Computed values

r2SCAN gives S on Ge's site next to interstitial O in diamond-cubic Ge (space group Fd-3m) (at the measured lattice, charge +2) a q$_{Bader}$(Ge) averaged over 2 atoms 4.0 Å from the defect center of 0.01 e, a Bader atomic charge at a single Ge site (distance to defect centre: 4.7 Å) of 0.00 e, a q$_{Bader}$(Ge) averaged over 2 atoms 4.8 Å from the defect center of 0.00 e, a Bader atomic charge at a single Ge site (distance to defect centre: 5.0 Å) of -0.02 e and a Bader atomic charge at a single Ge site (distance to defect centre: 5.3 Å) of 0.00 e.